{"formula": "Ti2Nb2CN3", "sg": "P4mm", "xc": "BLYP", "remark": "doubtful: it includes the strain energy of another functional's geometry", "E_form [eV atom⁻¹]": -1.19}